ordered Sn0.5Si0.5S2 (P-4m2, no. 115), neutral S-site vacancy (VS) (next to 2 Sn), 24-atom cell; HSE; calculated widest gap near the Fermi level 0.670 eV; calculated gap between filled and empty levels 0.670 eV
Ge2SiN4 (I-42d, no. 122), neutral antisite Si on the Ge sublattice (SiGe), 28-atom cell; HSE06@PBE; calculated widest gap near the Fermi level 4.141 eV; calculated gap between filled and empty levels 4.141 eV
BaFe2S4 (P63, no. 173), Ni-for-Fe substitution (NiFe), 1 in 8; GGA-PBE; calculated widest gap near the Fermi level 0.253 eV; calculated gap between filled and empty levels 0.253 eV
SnGe4STe4 (Cm), Br substituting for Te (site 4 of 4), 1 in 12; rVV10; calculated widest gap near the Fermi level 0.659 eV; calculated gap between filled and empty levels 0.000 eV
ordered Ge1.5Si1.5N4 (P-6, no. 174), neutral antisite Si on the Ge sublattice (SiGe), 42-atom cell; r²SCAN; calculated widest gap near the Fermi level 3.804 eV; calculated gap between filled and empty levels 3.804 eV
Pb3S2Se (P-3m1, no. 164), neutral antisite S on the Se sublattice (SSe), 36-atom cell; HSE06@PBE; calculated widest gap near the Fermi level 0.620 eV; calculated gap between filled and empty levels 0.620 eV
CdPbSSe (R3m, no. 160), neutral antisite S on the Pb sublattice (SPb), 28-atom cell; AM05; calculated widest gap near the Fermi level 0.627 eV; calculated gap between filled and empty levels 0.627 eV
ordered Ge1.5Sn1.5N4 (C2, no. 5); GGA-PBEsol; calculated widest gap near the Fermi level 0.552 eV; calculated gap between filled and empty levels 0.552 eV